DFT results

[r2SCAN+rVV10] Tl2HgSnTe4 (100) in I-42m, tetragonal, 16.8 Å thin film: electron affinity (EA) = 4.59 eV
[r²SCAN] NaCa3RuO6 in R-3c, rhombohedral, Ir substituting for Ru, site fraction 1/4 (remark: not the ground state): total magnetic moment per cell = 11 μB, largest on-site spin moment = 1.755 μB